formula & space group & system & method & remark & result \\
\hline
polar orthorhombic (Pca21) ZrO2 with La on 6.25% of the cation sites and H on 3.12% of the anion sites & - & stress-free, one quasi-random Zr30La2O62H2 cell, uniform polarization reversal through the tetragonal structure & r²SCAN+rVV10 & not checked against measurements & energy barrier to polarisation reversal, ΔEb 51.9 meV per formula unit; energy of the polarization-reversed state with respect to the starting state, for a fixed dopant arrangement 36.5 meV per formula unit; switched charge density along c divided by two (Ps) 47.5 μC/cm2 \\
[In(H2O)6]³⁺(aq) + C5H8NO2⁻(aq) ⇌ [In(C5H8NO2)(H2O)4]²⁺(aq) + 2 H2O & - & ligand, in any protonation state: L-prolinate & ωB97M-V/SMD//B3LYP-D4 with 12 explicit outer waters & this method missed its lab check; the method's mean absolute error on like measurements is 2.5 log units & log10 of the complex formation constant at 25 °C 10.2; standard molar Gibbs energy of reaction at 25 °C -58.4 kJ/mol \\
GaF3(01-12) slab at its fivefold-coordinated site & - & ligand transfer F* + HCl → Cl* + HF, which hands Cl to a top Ga atom (originally bonded to 5 F), surface area of 2.01 nm² per cell & HSE06-D3(BJ)//r²SCAN+rVV10 & not checked against measurements & energy of the lowest-energy bound state located relative to the separated reactants -1.55 eV \\
amorphous indium gallium zinc oxide with an atomic ratio of In:Ga:Zn = 1:2:1 & - & O atom (bonded to 1 In, 2 Ga and 1 Zn at 1.86 to 2.23 Å), melt-quench model no. 5, without defects & HSE06 on r²SCAN geometries & such values missed their lab check; a learned potential made the glass & ¹⁷O quadrupolar coupling constant C_Q 4.56 MHz \\
oxo-transfer reaction Ru(CO)3 + N2O → RuO(CO)3 + N2 in the gas phase & - & - & r²SCAN-D4//ωB97X-D3(BJ) & the same calculation in ωB97M-V missed its lab check on activation energies; spin-contaminated; a far lower saddle may exist & enthalpy of activation at 298 K (singlet pathway, from separated reactants) -7.9 kJ/mol \\
Al(CH3)Cp adsorbed on Al-terminated NiAl(100) & - & - & rev-vdW-DF2 & this method missed its lab check; an adsorbate's ring lies on the surface, and has nearly left its metal & ΔEf (vs. Al(s), CH4(g), H2(g)) 4.30 eV \\
VSi2 & P6222 & P migration by the interstitial mechanism, on the way P takes a site of Si and pushes that atom out, in the slowest direction, within the (001) plane & r²SCAN+rVV10 + harmonic transition-state theory on rescaled r²SCAN geometries and vibrations & not checked against measurements; one saddle of the network is mostly a move of host atoms, with an assumed prefactor; a lower path may have been missed; most of the impurity would be trapped at vacancies, so a measured diffusivity would be lower & log10 of the diffusion coefficient in m²/s at 100 °C -26.0; log10 of the diffusion coefficient in m²/s at 400 °C -17.1; log10 of the diffusion coefficient in m²/s at 800 °C -13.0; diffusion activation energy Q (from the slope of the Arrhenius plot at 400 °C) 1.46 eV; log10 D0 (D0 in m²/s, T = 400 °C) -6.1 \\
amorphous indium gallium zinc oxide with an atomic ratio of In:Ga:Zn = 1:1:4 & - & O atom (bonded to 1 Ga and 3 Zn; 2.43 Å from the defect) at an O vacancy with one H 4.2 Å away (charge -1; as H on metal; the missing O was bonded to 1 In and 3 Zn; the metals nearest to the vacant site are Ga at 1.5 Å, In at 1.8 Å, Zn at 2.5 Å, Zn at 2.6 Å and Zn at 3.3 Å) & LAK on r²SCAN geometries & such values missed their lab check; a learned potential made the glass; metals trap two of the electrons, and in HSE06 such forms are almost never as stable as charge +1 & ¹⁷O quadrupolar coupling constant C_Q 1.13 MHz \\
N2 interstitial in amorphous In-Zn oxide with a cation ratio of In:Zn = 1:2 & - & averaged over void-adjacent sites & HISS & a learned potential made the glass; not checked against measurements; a lower hop is often missed; one hop doesn't show how mobile it is & lowest activation barrier ΔE‡ for single-step N2 migration (charge 0) 1.77 eV \\
amorphous indium gallium zinc oxide with an atomic ratio of In:Ga:Zn = 1:3:6 & - & O atom (bonded to 1 Ga and 2 Zn; to 1 Ga and 3 Zn without the defect; 2.10 Å from the defect) at an O vacancy (charge +2; the missing O was bonded to 1 Ga and 2 Zn; nearest metals Zn at 2.3 Å, Zn at 2.4 Å, Zn at 2.9 Å, Ga at 3.0 Å and Ga at 3.1 Å) & r²SCAN & such values missed their lab check; a learned potential made the glass; includes a lasting rearrangement of the glass & ¹⁷O quadrupolar coupling constant C_Q -4.76 MHz; EFG asymmetry parameter η 0.85 \\
amorphous indium gallium oxide with an atomic In:Ga ratio of 3:1 & - & Ga atom (bonded to 4 O; 2.36 Å from the defect) at interstitial H (charge -1; as a hydroxyl; nearest metals Ga at 2.4 Å, In at 2.4 Å, In at 2.5 Å, In at 2.7 Å and In at 3.5 Å) & LAK on r²SCAN geometries & such values missed their lab check; a learned potential made the glass; metals trap two of the electrons, and in HSE06 such forms are almost never as stable as charge +1; includes a lasting rearrangement of the glass & ⁷¹Ga quadrupole coupling C_Q (eQV_zz/h) 25.3 MHz \\
InGaZnO4 (amorphous, low density, 5.53 g/cm³) & - & Zn atom (neighbours O at 1.94 and 2.02 Å; H at 1.58 Å; nearest metal Ga at 2.72 Å; 1.58 Å from the defect) at an O vacancy with one H 2.3 Å away (charge 0; as H on metal; the missing O was bonded to 1 Ga and 2 Zn; the metals nearest to the vacant site are Ga at 1.6 Å, Zn at 2.0 Å, Zn at 2.7 Å, Ga at 3.0 Å and Ga at 3.7 Å) & r²SCAN & a learned potential made the glass; the structure isn't a minimum in HSE06; it may ionize in a larger cell; this form is never the stable one in HSE06 & Ns↑ − Ns↓ in the atom's PAW sphere -0.003 electrons; l = 1 projected spin population in the atom's PAW augmentation sphere 0.040 electrons; d-projected spin population within the atomic PAW sphere 0.026 electrons \\